{"formula": "H-capped Si(111) (every first-layer Si bearing a single H)", "case": "ordered monolayer of the alkene C13H24 (Si-H* + R-CH=CH2 → Si-CH2CH2R*, R = undec-10-enyl), areal density 5.21 nm⁻², 2-molecule supercell", "xc": "rev-vdW-DF2", "remark": "this kind of calculation missed its lab check", "molecular layer thickness, taken as the vertical distance from the uncoated surface's top atom to the layer's top atom, H not counted [Å]": 16.9}
{"formula": "bare Ir(111) substrate", "case": "ordered monolayer of the phosphonic acid C10H6F17O3P (R-PO(OH)2 → RPO3H* + ½ H2, R = 1H,1H,2H,2H-perfluorodecyl), areal density 2.62 nm⁻², 1-molecule supercell", "xc": "rev-vdW-DF2", "remark": "this kind of calculation missed its lab check", "molecular layer thickness, taken as the vertical distance from the uncoated surface's top atom to the layer's top atom, H not counted [Å]": 12.6}
{"formula": "uncovered (10-10) surface of hexagonal wurtzite-type ZnO", "case": "ordered monolayer of the thiol C11H22S (R-SH → RS* + H*, R = undec-10-enyl, H* on a surface anion), areal density 4.47 nm⁻², 3-molecule supercell", "xc": "rev-vdW-DF2", "remark": "this kind of calculation missed its lab check", "molecular layer thickness, taken as the vertical distance from the uncoated surface's top atom to the layer's top atom, H not counted [Å]": 13.2}
{"formula": "bare Cu(110) substrate", "case": "ordered monolayer of the amine C6H7N (R-NH2 → RNH2*, R = phenyl), areal density 3.72 nm⁻², 1-molecule supercell", "xc": "rev-vdW-DF2", "remark": "this kind of calculation missed its lab check", "molecular layer thickness, taken as the vertical distance from the uncoated surface's top atom to the layer's top atom, H not counted [Å]": 5.2}
{"formula": "pristine (10-10) face of GaN", "case": "ordered monolayer of the thiol C12H10S (R-SH → RS* + H*, R = biphenyl-4-yl, H* on a surface anion), areal density 3.04 nm⁻², 1-molecule supercell", "xc": "rev-vdW-DF2", "remark": "this kind of calculation missed its lab check", "molecular layer thickness, taken as the vertical distance from the uncoated surface's top atom to the layer's top atom, H not counted [Å]": 7.6}
{"formula": "pristine (110) face of RuO2", "case": "ordered monolayer of the carboxylic acid C13H26O2 (R-COOH → RCOO* + H*, R = dodecyl, H* on a surface anion), areal density 2.55 nm⁻², 1-molecule supercell", "xc": "rev-vdW-DF2", "remark": "this kind of calculation missed its lab check; r2SCAN+rVV10's magnetism here may be an artefact; without spin, though the layer may be magnetic", "molecular layer thickness, taken as the vertical distance from the uncoated surface's top atom to the layer's top atom, H not counted [Å]": 8.7}
{"formula": "bare Mo(110)", "case": "ordered monolayer of the carboxylic acid C7H5F9O2 (R-COOH → RCOO* + ½ H2, R = 1H,1H,2H,2H-perfluorohexyl), 3.58 molecules per nm², 1 per cell", "xc": "rev-vdW-DF2", "remark": "this kind of calculation missed its lab check; a carboxylate has bent over, and binds through its carbon too", "molecular layer thickness, taken as the vertical distance from the uncoated surface's top atom to the layer's top atom, H not counted [Å]": 9.5}
{"formula": "bare TiO2(110) in the rutile structure", "case": "ordered monolayer of the carboxylic acid C19H38O2 (R-COOH → RCOO* + H*, R = octadecyl, H* on a surface anion), areal density 2.61 nm⁻², 1-molecule supercell", "xc": "rev-vdW-DF2", "remark": "this kind of calculation missed its lab check; sensitive to the slab's thickness", "molecular layer thickness, taken as the vertical distance from the uncoated surface's top atom to the layer's top atom, H not counted [Å]": 12.8}
{"formula": "clean alpha-Al2O3 (1-102)", "case": "ordered monolayer of the phosphonic acid C10H6F17O3P (R-PO(OH)2 → RPO3H* + H*, R = 1H,1H,2H,2H-perfluorodecyl, H* on a surface anion), areal density 2.05 nm⁻², 1-molecule supercell", "xc": "rev-vdW-DF2", "remark": "this kind of calculation missed its lab check", "molecular layer thickness, taken as the vertical distance from the uncoated surface's top atom to the layer's top atom, H not counted [Å]": 10.2}
{"formula": "pristine (100) face of MgO", "case": "ordered monolayer of the thiol C12H26S (R-SH → RS* + H*, R = dodecyl, H* on a surface anion), areal density 3.79 nm⁻², 1-molecule supercell", "xc": "rev-vdW-DF2", "remark": "this kind of calculation missed its lab check; protons moved, so the layer isn't quite the equation's product", "molecular layer thickness, taken as the vertical distance from the uncoated surface's top atom to the layer's top atom, H not counted [Å]": 13.0}
{"formula": "clean hexagonal La2O3(0001)", "case": "ordered monolayer of the sulfonic acid C6H6O3S (R-SO3H → RSO3* + H*, R = phenyl, H* on a surface anion), areal density 4.99 nm⁻², 2-molecule supercell", "xc": "rev-vdW-DF2", "remark": "this kind of calculation missed its lab check; includes a rearrangement of the surface", "molecular layer thickness, taken as the vertical distance from the uncoated surface's top atom to the layer's top atom, H not counted [Å]": 6.6}
{"formula": "bare Co(0001) substrate", "case": "ordered monolayer of the sulfonic acid C6H6O3S (R-SO3H → RSO3* + ½ H2, R = phenyl), areal density 4.76 nm⁻², 2-molecule supercell", "xc": "rev-vdW-DF2", "remark": "this kind of calculation missed its lab check", "molecular layer thickness, taken as the vertical distance from the uncoated surface's top atom to the layer's top atom, H not counted [Å]": 7.0}
{"formula": "pristine (100) face of ZrN", "case": "ordered monolayer of the carboxylic acid C7H6O2 (R-COOH → RCOO* + ½ H2, R = phenyl), areal density 4.77 nm⁻², 2-molecule supercell", "xc": "rev-vdW-DF2", "remark": "this kind of calculation missed its lab check", "molecular layer thickness, taken as the vertical distance from the uncoated surface's top atom to the layer's top atom, H not counted [Å]": 7.0}
{"formula": "bare Pt(111)", "case": "ordered monolayer of the carboxylic acid C5H10O2 (R-COOH → RCOO* + ½ H2, R = butyl), 5 molecules per nm², 1 per cell", "xc": "rev-vdW-DF2", "remark": "this kind of calculation missed its lab check", "molecular layer thickness, taken as the vertical distance from the uncoated surface's top atom to the layer's top atom, H not counted [Å]": 7.3}
{"formula": "bare W(110) substrate", "case": "ordered monolayer of the carboxylic acid C8H8O2 (R-COOH → RCOO* + ½ H2, R = benzyl), areal density 4.72 nm⁻², 2-molecule supercell", "xc": "rev-vdW-DF2", "remark": "this kind of calculation missed its lab check; a carboxylate has bent over, and binds through its carbon too", "molecular layer thickness, taken as the vertical distance from the uncoated surface's top atom to the layer's top atom, H not counted [Å]": 7.3}
{"formula": "bare Ni(111) substrate", "case": "ordered monolayer of the thiol C12H10S (R-SH → RS* + ½ H2, R = biphenyl-4-yl), areal density 4.81 nm⁻², 2-molecule supercell", "xc": "rev-vdW-DF2", "remark": "this kind of calculation missed its lab check", "molecular layer thickness, taken as the vertical distance from the uncoated surface's top atom to the layer's top atom, H not counted [Å]": 10.1}